Simulation summary

Compound & Space group & Method & Result \\
\hline
RbNdIn2I6 & R3 & r²SCAN+rVV10 & nearest-neighbour bond length d(Nd–I) 3.10 Å; nearest-neighbour bond length d(In–I) 3.39 Å; nearest-neighbour bond length d(Rb–I) 3.54 Å \\
gallium chromium telluride (GaCr₃Te₆) & P3m1 & r²SCAN+rVV10 & nearest-neighbour bond length d(Ga–Te) 2.62 Å; nearest-neighbour bond length d(Cr–Te) 2.68 Å \\
rubidium mercury palladium chloride (RbHgPdCl₅) & C2/c & r²SCAN+rVV10 & nearest-neighbour bond length d(Pd–Cl) 2.32 Å; nearest-neighbour bond length d(Hg–Cl) 2.42 Å; nearest-neighbour bond length d(Rb–Cl) 3.27 Å \\
FrNbS4 & C2/c & r²SCAN+rVV10 & shortest S–S bond length 2.06 Å; nearest-neighbour bond length d(Nb–S) 2.35 Å; nearest-neighbour bond length d(Fr–S) 3.57 Å \\
YPtAg & P-1 & DFT (r2SCAN) & shortest Pt–Pt bond length 2.72 Å; nearest-neighbour bond length d(Y–Pt) 2.79 Å; shortest Ag–Ag bond length 2.84 Å \\
CsTa₂(P₃O₁₀)(PO₄)₂ & P1̄ & DFT (r2SCAN) & nearest-neighbour bond length d(P–O) 1.46 Å; nearest-neighbour bond length d(Ta–O) 1.91 Å; nearest-neighbour bond length d(Cs–O) 3.13 Å \\
potassium indium vanadium chloride (K₃InV₂Cl₉) & P3̄m1 & r²SCAN+U+rVV10 & nearest-neighbour bond length d(V–Cl) 2.36 Å; nearest-neighbour bond length d(In–Cl) 3.01 Å; nearest-neighbour bond length d(K–Cl) 3.30 Å \\
MgCuSi₂P₄ & I4̄ & DFT (r2SCAN) & nearest-neighbour bond length d(Si–P) 2.25 Å; nearest-neighbour bond length d(Cu–P) 2.31 Å; nearest-neighbour bond length d(Mg–P) 2.50 Å \\
yttrium zirconium fluoride (YZrF₇) & P2₁ & DFT (r2SCAN) & nearest-neighbour bond length d(Zr–F) 2.01 Å; nearest-neighbour bond length d(Y–F) 2.17 Å \\
LaCuBN & P4/nmm & DFT (r2SCAN) & nearest-neighbour bond length d(B–N) 1.43 Å; nearest-neighbour bond length d(Cu–B) 2.27 Å; nearest-neighbour bond length d(La–N) 2.54 Å \\
cerium scandium chloride (CeScCl₅) & P2₁/m & r²SCAN+U & nearest-neighbour bond length d(Sc–Cl) 2.64 Å; nearest-neighbour bond length d(Ce–Cl) 2.85 Å \\
gold indium aluminum selenide (Au₂InAlSe₄) & I4̄ & r²SCAN+rVV10 & nearest-neighbour bond length d(Al–Se) 2.40 Å; nearest-neighbour bond length d(Au–Se) 2.59 Å; nearest-neighbour bond length d(In–Se) 2.61 Å \\
ZnBe2Cl6 & C2/c & DFT (r2SCAN) & nearest-neighbour bond length d(Be–Cl) 2.02 Å; nearest-neighbour bond length d(Zn–Cl) 2.27 Å \\
C₁₀H₆Cl₆CuN₂ & C2/c & r²SCAN+rVV10 & nearest-neighbour bond length d(C–H) 1.08 Å; nearest-neighbour bond length d(C–N) 1.34 Å; shortest C–C bond length 1.38 Å; nearest-neighbour bond length d(C–Cl) 1.72 Å; nearest-neighbour bond length d(Cu–N) 1.99 Å; nearest-neighbour bond length d(Cu–Cl) 2.23 Å \\
Sr-Ca-Ag compound Sr₃Ca₂Ag₄ & C2/m & DFT (r2SCAN) & shortest Ag–Ag bond length 2.82 Å; nearest-neighbour bond length d(Ca–Ag) 3.02 Å; nearest-neighbour bond length d(Sr–Ag) 3.39 Å \\
CsTlWS4 & P21/m & r²SCAN+rVV10 & nearest-neighbour bond length d(W–S) 2.18 Å; nearest-neighbour bond length d(Tl–S) 3.09 Å; nearest-neighbour bond length d(Cs–S) 3.54 Å \\